crystal & space group & case & method & remark & result \\
\hline
conversion of one adsorbed C₂H₂ to 2 adsorbed CH species on the rhodium (111) surface precovered by CO at an areal density of 6.0 per nm² & - & 1.01 nm² cell & optB88-vdW//rev-vdW-DF2 & the same calculation in rev-vdW-DF2 missed its lab check on clean surfaces' barriers; any barrier to entering the layer is left out & transition-state energy referenced to the vapour-phase reactant -1.95 eV \\
reaction SeHBr(g) → SeBr(g) + H(g) & - & - & ωB97M-V//ωB97X-D3(BJ) & not checked against measurements & bond strength (BDE, 0 K) 2.95 eV \\
TiN(111) with a complete NH monolayer at the would-be N positions & - & C atom (in C3H9Si; bonded to 3 H and Si; one of 3 alike) of the adsorbed product of the step N-H* + SiMe3(NMe2) → N-SiMe3* + HNMe2, coverage 1.08 per nm² & r2SCAN ΔSCF on r2SCAN+rVV10 geometries & not checked against measurements; an idealized termination; the product may have lower forms; the hole is probably overscreened in this small cell & C 1s core-level shift vs. C bound to 3 H and Si in gas-phase DMATMS after adding the work function of the adsorbate-free surface -2.21 eV; final-state contribution to the C 1s core-level shift relative to C bonded to 3 H and Si in gas-phase SiMe3(NMe2) (work function of the adsorbate-free surface added) -1.63 eV \\
a-InGaZnO₄ obtained at a quenching rate of 270 K ps⁻¹ & - & O atom (bonded to 1 In, 1 Ga and 1 Zn; 3.13 Å from the defect) at an O vacancy (charge +2; the missing O was bonded to 2 In and 2 Zn; nearest metals Zn at 1.6 Å, Zn at 1.9 Å, In at 2.5 Å, In at 2.6 Å and Ga at 3.0 Å) & HSE06 on r2SCAN geometries & such values missed their lab check; a learned potential made the glass; includes a lasting rearrangement of the glass & oxygen-17 quadrupolar coupling C_Q 5.96 MHz \\
amorphous phase of In-Ga-Zn-O with 1:3:2 cation stoichiometry & - & In atom (bonded to 6 O; to 5 O without the defect; 2.66 Å from the defect) at interstitial H (charge -1; as a hydroxyl; nearest metals Ga at 2.4 Å, In at 2.7 Å, In at 2.8 Å, Ga at 3.1 Å and Zn at 3.4 Å) & LAK on r2SCAN geometries & such values missed their lab check, which had only other elements; a learned potential made the glass; metals trap two of the electrons, and in HSE06 such forms are almost never as stable as charge +1 & ¹¹⁵In quadrupolar coupling constant C_Q -119 MHz \\
perovskite CaTiO3 & - & (111) film at 0% biaxial strain, space group Pnma, pseudocubic axes a ≤ b ≤ c & PBEsol on r2SCAN+rVV10 geometries & not checked against measurements; its symmetry isn't settled & average Born effective charge of Ca along the a axis 2.41 e; mean Ca BEC along b 2.45 e; mean Ca Born charge Z* parallel to the c axis 2.45 e; average Born effective charge of Ti along the a axis 7.04 e; mean Ti BEC along b 6.97 e; mean Ti Born charge Z* parallel to the c axis 6.97 e \\
gas-phase dissociation AlCp⁺ → Al⁺ + Cp & - & - & ωB97M-V//ωB97X-D3(BJ) & not checked against measurements & dissociation energy D_0 2.07 eV \\
4-atom Cu cluster on the bare m-HfO₂(1̄11) surface & - & unreacted with the surface & rev-vdW-DF2 & the same calculation in r2SCAN+rVV10 missed its lab check & energy of the heaped or upright form less the flat-lying form 0.11 eV \\
freestanding Hf₀.₅Zr₀.₅O₂ membrane with (101) faces and 8 cation layers, derived from the polar oIII polymorph (Pca2_1) & - & polar axis c, Hf and Zr in alternate planes, with 2 × (O replaced by 2 F) on each face per 37 Å² cell & r2SCAN on r2SCAN+rVV10 geometries & not checked against measurements & energy of the parent bulk crystal relative to the bulk monoclinic (P21/c) phase 54.6 meV per cation \\
gaseous Rh(OH)⁺ & - & quartet, cation of: hydroxorhodium & ωB97M-V//ωB97X-D3(BJ) & the doublet is spin-contaminated, so the true gap may differ much; a ground state's spin is unsure & ΔEel(quartet → doublet) 0.03 eV \\
the MnP-type NiSi(010) / 4 atomic planes of hcp Ti(0001) / bcc W(110) junction & - & listed from the bottom up, matched at 3:12:13 surface cells, strained by up to 2.9%, each crystal's close-packed rows turned from the last one's by 13° then 0° & r2SCAN + Landauer transport & this method missed its lab check on sharp joins of pure metals; an idealized interface & spin-up RA product 9.78 fΩ m²; AR_↓ 9.40 fΩ m² \\
diamond cubic elemental silicon & - & carbon substitutional complexed with the cobalt interstitial, charge 0, spin 1/2, about C2v symmetry, nucleus: Si with 4 Si at 2.35 to 2.40 Å and 1 Co at 2.50 Å, 2.5 Å from the atom with the most spin & HSE06 hybrid DFT & the isotropic part lacks core polarization & ²⁹Si principal hyperfine coupling constant (smallest in magnitude) -0.89 MHz; ²⁹Si A-tensor principal component of second-largest magnitude -4.72 MHz; silicon-29 hyperfine interaction along the principal axis of strongest coupling -5.56 MHz \\
electron-induced dipolar dissociation of gaseous Ge(OAc)₂ into Ge(OAc)⁺ and OAc⁻ & - & - & B2GP-PLYP-D3(BJ)//ωB97X-D3(BJ) & not checked against measurements & thermochemical threshold at 0 K 7.74 eV \\
an isolated pair of neutral Si and Ni atoms & - & lowest electronic state found & scalar-relativistic r2SCAN & - & energy of the highest occupied orbital at an internuclear distance of 1.1 Å -4.55 eV; energy of the highest occupied orbital at an internuclear distance of 1.2 Å -4.27 eV; energy of the highest occupied orbital at an internuclear distance of 1.3 Å -4.09 eV; energy of the highest occupied orbital at an internuclear distance of 1.4 Å -4.52 eV; energy of the highest occupied orbital at an internuclear distance of 1.5 Å -4.63 eV; energy of the highest occupied orbital at an internuclear distance of 1.6 Å -4.71 eV \\
α-cristobalite SiO2(101) with 2.4 OSiMe3 and 2.4 OH per nm² & - & surface C atom (bonded to 3 H and Si; 0.8 Å below the surface's top heavy atom; one of 6 alike) & r2SCAN ΔSCF on r2SCAN+rVV10 geometries & its lab check passed, but had no case like this; one of several forms of this termination & binding energy Eb of the carbon 1s level with respect to the vacuum level on a scale anchored to one measured peak 288.84 eV \\
CoCl₂(101̄4) & - & reaction Co(Me2amd)* + Cl* → Co vacancy + CoCl(Me2amd)(g) (Me2amd = N,N'-dimethylacetamidinate) at a top Co atom (originally bonded to 5 Cl), 1.49 nm² cell & HSE06-D3(BJ)//r2SCAN+rVV10 & not checked against measurements; another spin state is close in energy & E_des of the etch product 2.87 eV \\
interstitial H in non-crystalline In-W oxide of metal ratio In:W = 14:1 & - & 156-atom sample no. 1 & HSE06 hybrid DFT & a learned potential made the glass; the activation energy is too high, to judge by measurements & minimax barrier for long-range diffusion starting at the lowest-energy site, charge state +1 1.51 eV \\
H interstitial near the amorphous ZrO₂/amorphous Al₂O₃ interface & - & 5.8 Å into the amorphous ZrO2 from interface 2, bonded to 1 O at charge +1, bonded to 2 Zr at charge -1 & HSE06 hybrid DFT & one site in one model; shallow levels aren't counted & energetically favored charge state with the Fermi level at the top of the valence band of amorphous ZrO₂ 1 e; thermodynamically stable charge state for EF at the a-ZrO₂ CBM -1 e \\
hexagonal Ru (elemental ruthenium) & P6₃/mmc & Cᵢ diffusion, at the highest saddle for diffusion along [001], C next to 3 Ru & r2SCAN meta-GGA & - & shortest carbon-ruthenium distance 1.84 Å; C offset from the nearest ideal Ru position 1.56 Å; jump length of C 2.13 Å \\
gas-phase dissociation SiMe(CF3)⁺ → Si(CF3)⁺ (rearranged) + CH3 & - & - & ωB97M-V//ωB97X-D3(BJ) & not checked against measurements & dissociation energy D_0 0.85 eV \\
AlN(101̄0) with every surface Al capped by one NH₂ and every surface N by one H & - & reaction N-AlMe2* + H → N-AlMe(CH2)* + H2 (hydrogen abstraction by a radical; following N-H* + AlMe3 → N-AlMe2* + CH4; the grafted Al is bonded to one N and one NH2 of the surface), 0.93 nm² cell & r2SCAN+rVV10 & no other adsorption site was searched & ΔZPE of adsorption prior to reaction 0.01 eV \\
adsorbate-free CoSi₂(111) cut to expose an intact Si-Co-Si sandwich layer & - & intact adsorbed BCl3, coverage 0.91 per nm² & r2SCAN on r2SCAN+rVV10 geometries & at best metastable, as a reacted form is lower & electron work function (EWF) with adsorbate 4.84 eV \\
pristine Co(0001) & - & tricarbonyl(2,3-dimethylbutadiene)ruthenium adsorbed, 0.84 nm² cell, gas at 10 Pa & transition-state theory on r2SCAN+rVV10 & - & log10 of the fractional coverage of physisorbed or chemisorbed intact molecules in equilibrium with the gas at 250 °C, not counting reactions 0.0 \\
cuprite (dicopper oxide) & - & hydrogen interstitial complexed with the hydrogen interstitial, in its lowest form at each charge & DD-r2SCAN & the supercell may bias an open shell's anisotropy; not checked against measurements & biaxial strain coefficient of the defect formation energy ((001) plane, tensile positive), lowest value over all orientations, charge state +1, Fermi energy at the valence-band edge -44 meV/%; biaxial strain coefficient of the defect formation energy ((001) plane, tensile positive), highest value over all orientations, charge state +1, Fermi energy at the valence-band edge 9 meV/%; rate of change of the formation energy with uniaxial-stress tensile strain along [110], q = +1, Fermi energy at the valence band edge, lowest value over orientations -19 meV/%; max. dE_f/dε over orientations (uniaxial stress ∥ [110], tensile ε > 0, q = +1, EF = E_VBM) 7 meV/% \\
the gas-phase reaction CH3N(CH3)CHCHN(CH3)CH3 → 2 CH3N(CH)CH3 & - & - & a collision-limit estimate on r2SCAN-D4//PBE0-D3(BJ) with Lindemann falloff & not checked against measurements & log k upper limit (base 10, k in s⁻¹) at 300 °C and 100 Pa N₂ -14.9 \\
one Pd atom on free-standing monolayer 1H-MoTe2 with one Te vacancy in the upper face & - & where it lands from above & r2SCAN+rVV10 & - & net atomic charge of Pd from Bader analysis -0.36 e; atomic moment of palladium by Hirshfeld analysis 0.00 Bohr magnetons; total magnetization 0 Bohr magnetons; distance of closest approach between Pd and Mo atoms 2.65 Å \\
freestanding (1̄11)-oriented monoclinic ZrO₂ (P21/c) thin film with a thickness of 5 cation layers & - & with 4 × (O added as a peroxide) on each face per 44 Å² cell & r2SCAN+rVV10 & not checked against measurements; the k-mesh can miss a band edge & electron affinity from the bulk CBM, averaged over both surfaces 4.67 eV \\
[Hf(C₄H₃O₆)(OH)₂(H₂O)]− in water & - & distorted octahedral, singlet, ligand bound by 1 alcohol O and 2 carboxyl O, protonated at alcohol O; ligand, in any protonation state: L-tartrate & ωB97M-V/SMD//B3LYP-D4 with no outer waters & - & Wiberg bond order from Hf to the ligand's alcohol O 0.72; minimum WBI of the Hf–O bonds to the ligand's carboxyl donor atoms 0.39; largest Wiberg index of the Hf–O bonds to carboxyl donor atoms 0.41; minimum Hf–OH Wiberg bond order 0.84; max Wiberg BO for Hf–hydroxo bonds 0.86; Hf–OH₂ bond order (Wiberg) 0.35 \\
reaction star-C4* → CCC* + C* on Si-terminated C54-TiSi2(111) & - & star-C4: three bare carbon atoms around a fourth & optB88-vdW//rev-vdW-DF2 & not checked against measurements; the surface itself rearranges & energy of reaction with all species adsorbed separately -0.24 eV \\
near-interfacial nitrogen vacancy in the Al₂O₃/GaN(0001) system & - & 3.5 Å into the GaN from interface 2, the N face, (000-1), of GaN against Al2O3, at a site bonded to 4 Ga & HSE06 hybrid DFT & one site in one model; a metastable level; this method missed its lab check & defect transition level (+2/+1) above EV of GaN 0.60 eV; conduction band minimum of GaN minus the (+2/+1) charge transition level 2.61 eV; +2/+1 trap level above the valence band edge of amorphous Al₂O₃ 2.07 eV; thermodynamic transition level (+2/+1), energy below the conduction band minimum of amorphous Al₂O₃ 3.37 eV; defect transition level (+1/0) above EV of GaN 3.09 eV; conduction band minimum of GaN minus the (+1/0) charge transition level 0.12 eV \\
gas-phase ion-pair formation e⁻ + TiCpF2 → TiF2⁺ + Cp⁻ + e⁻ & - & - & PBE0-D3(BJ)//ωB97X-D3(BJ) & not checked against measurements & thermochemical threshold at 0 K 10.25 eV \\
bimolecular gas-phase addition step BH₃ + MoOF₄ → MoH(BH₂O)F₄ & - & - & transition-state theory with Eckart tunneling on PBE0-D3(BJ)//ωB97X-D3(BJ) & not checked against measurements; may be far slower at low pressure & decadic logarithm of the reaction rate constant in cm³ per molecule per second at 100 °C in the high-pressure limit -16.0; decadic logarithm of the reaction rate constant in cm³ per molecule per second at 200 °C in the high-pressure limit -15.3; decadic logarithm of the reaction rate constant in cm³ per molecule per second at 300 °C in the high-pressure limit -14.9; decadic logarithm of the reaction rate constant in cm³ per molecule per second at 400 °C in the high-pressure limit -14.5 \\